Computed values

Si3H8(ads) → SiH3SiHSiH3(ads) + H(ads) over Cp-precovered (1.9 per nm²) Co/Si-terminated CoSi(100), 1.56 nm² cell by r²SCAN+rVV10//rev-vdW-DF2 (remark: not checked against measurements; an adsorbate has partly split; an adsorbed state may be short-lived; it may split as it lands; the slab's lower magnetic state isn't used) => energy change of the surface reaction, each species adsorbed on its own -0.54 eV
a shorted capacitor of polar (Pca21) Hf0.5Zr0.5O2 (001) between Cu(111) electrodes, 8 cation planes thick, ordered alloy, fcc Cu strained to fit the film, abrupt single-domain model, polarization counted from cubic fluorite, polarized from bottom to top, with one O moved from the film's outermost layer into the electrode at the bottom interface, one per 79 Å², neutral cell by r²SCAN+rVV10 (remark: not checked against measurements; the moved atom left the layer that it was put in) => number of electrons accepted from the defect by the atoms of the bottom electrode itself, from Bader charge analysis 0.15, Bader electron transfer ΔN (defect → top-electrode atoms) -0.04, Bader partial charge of the migrated O -1.23 e, penetration depth of the moved O into the electrode, measured from its first metal plane -1.48 Å